Simulation summary

Task: estimate the rev-vdW-DF2//r²SCAN+rVV10 result for the reaction Si3H8(g) + H* → SiH3* + Si2H6(g) (exchange with a surface group; the molecule's Si atom gives one of its own H atoms to the leaving group, and takes the surface's) at a surface Ge atom next to Ge on Si(001)-(2×1):H (2.36 nm² supercell) (remark: not checked against measurements).
Answer: adsorption energy before reaction (negative if bound) -0.44 eV, energy of the separated products relative to the separated reactants -0.38 eV, pre-desorption reaction energy, from separated reactants to adsorbed products -0.62 eV and desorption energy of the volatile product 0.24 eV

Task: estimate the HSE06-D3(BJ)//r²SCAN+rVV10 result for the reaction O-Si(nPr)Cl2* + H2O → O-Si(nPr)Cl(OH)* + HCl (co-reactant's ligand exchange; following O-H* + Si(nPr)Cl3 → O-Si(nPr)Cl2* + HCl; the grafted Si is bonded to one O of the surface) on amorphous SiO₂ surface bearing 4.1 OH groups per nm² (1.45 nm² supercell) (remark: not checked against measurements; one patch of a glass that a learned potential made).
Answer: adsorption energy before reaction (negative if bound) -0.53 eV, energy of the separated products relative to the separated reactants -0.10 eV, pre-desorption reaction energy, from separated reactants to adsorbed products -0.35 eV and desorption energy of the volatile product 0.24 eV

Task: estimate the r²SCAN+rVV10 result for the reaction O-H* + HfCl4 → O-HfCl3* + HCl (first ligand exchange) on hydroxylated α-Al2O3(1-102), with 4.1 terminal OH and 4.1 bridging OH per nm² (1.22 nm² supercell) (remark: not checked against measurements).
Answer: adsorption energy before reaction (negative if bound) -3.04 eV, energy of the separated products relative to the separated reactants -1.90 eV, energy change from the separated reactants to the separated products, at the energetically preferred site found -2.06 eV, pre-desorption reaction energy, from separated reactants to adsorbed products -2.27 eV and desorption energy of the volatile product 0.37 eV

Q: What does HSE06-D3(BJ)//r²SCAN+rVV10 give for the reaction GeH4(g) → GeH3* + H* (dissociative adsorption) at the two atoms of one dimer (bare Si and bare Si) on otherwise Br-covered Si(001)-2×1 (2.36 nm² cell) (remark: not checked against measurements)?
A: The adsorption energy before reaction (negative if bound) is -0.75 eV and the energy change on going from the separated reactants to the product is -2.59 eV.

Q: What does r²SCAN+rVV10 give for the reaction O-H* + Si(nPr)(OMe)3 → O-Si(nPr)(OMe)2* + MeOH (first ligand exchange) on hydroxylated monoclinic HfO2(-111), with 2.3 terminal OH and 2.3 bridging OH per nm² (1.31 nm² cell) (remark: not checked against measurements)?
A: The adsorption energy before reaction (negative if bound) is -2.19 eV, the energy of the separated products relative to the separated reactants is -1.67 eV, the energy change from the separated reactants to the separated products, at the energetically preferred site found is -1.97 eV, the pre-desorption reaction energy, from separated reactants to adsorbed products is -2.89 eV and the desorption energy of the volatile product is 1.22 eV.

Q: What does HSE06-D3(BJ)//r²SCAN+rVV10 give for the etch step (*N)2(*NH)Si(NH2) + H2O(g) → (*N)(*NH)Si(NH2)(OH) + *NH (H2O breaking the Si-N back bond (to *N)) on β-Si₃N₄(0001) with a NH₂ coverage of 6.0 nm⁻² and a NH coverage of 6.0 nm⁻² (1.50 nm² supercell) (remark: not checked against measurements)?
A: The adsorption energy before reaction (negative if bound) is -0.45 eV, the energy change from the separated reactants to the product is 1.01 eV and the reaction energy relative to the separated reactants, at the most favorable site found is 0.12 eV.

Q: What does r²SCAN+rVV10 give for the etch step (*Ge)2(*GeH)GeH + CF2(g) → (*Ge)(*GeH)GeH-CF2-*Ge (CF2 inserting into the Ge-Ge back bond) on Ge(100)-(2×1):H with one H per dimer atom (cell area 1.28 nm²) (remark: not checked against measurements)?
A: The reactant adsorption energy (negative if bound) is -0.22 eV and the E_rxn (product minus isolated reactants) is -1.52 eV.

Task: estimate the rev-vdW-DF2//r²SCAN+rVV10 result for the ligand transfer F* + SiHCl(CH3)2 → Cl* + SiHF(CH3)2, which hands Cl to a top Ga atom (originally bonded to 3 F and 2 O) on fluorinated β-Ga2O3(010), with 11.6 F per nm² (1.37 nm² cell) (remark: not checked against measurements; the surface is metastable, as it has a lower form).
Answer: adsorption energy before reaction (negative if bound) -0.89 eV and energy of the adsorbed product state with respect to the separated reactants -0.37 eV